First-principles data

Q: What does r2SCAN give for Y2Pt2In (P4/mbm)?
A: The interband part of Im ε(ω) at a photon energy of 3 eV is 11 and the interband part of Im ε(ω) at a photon energy of 5 eV is 5.7.

Q: What does r2SCAN give for hcp Fe (P6_3/mmc, No. 194)?
A: The interband part of Im ε(ω) at a photon energy of 3 eV is 17 and the interband part of Im ε(ω) at a photon energy of 5 eV is 6.1.